| crystal | symmetry | system | method | remark | result |
|---|---|---|---|---|---|
| In2TeSe | R3m | -4.5% biaxial strain in the (0001) plane | PET-OMAD-S+D3(BJ) (machine-learned potential) | without LO-TO splitting | highest-frequency Γ mode without LO–TO splitting 227 cm^-1 |
| N2NbOSc | Cmmm, No. 65 | uniaxial strain ε = -1% along [010] | DFT (PBE) | - | volume 16.5 Å³ per atom |
| ScAg2 intermetallic | I4/mmm, No. 139 | +1.5% strain along the [110] axis, no transverse cell relaxation | DFT (PBE) | - | electronic DOS in a window of about ±0.2 eV centered on the Fermi energy 0.434 states/eV per atom; ΔE vs. the undeformed cell 2.327 meV atom⁻¹; uniaxial stress (+ tensile, − compressive) 2.458 GPa |
| mercury magnesium selenide (HgMgSe2) | P3m1, No. 156 | P3m1-ordered, unlike-pair fraction 38% | HSE06@PBE | - | theoretical E_gap 0.89 eV |